{"compound": "a 4-atom Ru cluster on α-cristobalite SiO2(101) with 2.4 OSiMe3 and 2.4 OH per nm²", "system": "unreacted with the surface", "method": "rev-vdW-DF2", "remark": "the same calculation in r2SCAN+rVV10 missed its lab check; may include a change of the surface itself; an atom lies within the surface; the flat form isn't level", "energy of the heaped or upright form relative to the flat-lying form [eV]": 0.10}